First-principles data

Crystal; Case; Method; Remark; in-plane infrared intensity I_x + I_y per cell [km/mol]
α-cristobalite SiO2(101) slab bearing 4.9 single silanols (≡Si-OH) per square nanometer of surface; "band of the antisymmetric N-C stretch of CH2 bonded to C and N (mixed with the rock of CH3 bonded to C; one mode per cell) at the reacting site after the step O-H* + SiMe3(NEt2) → O-SiMe2(NEt2)* + CH4, 1.6 nm² per periodic cell"; DFT (PBEsol); "not checked against measurements; the product may have lower forms; rough, from few k-points"; 46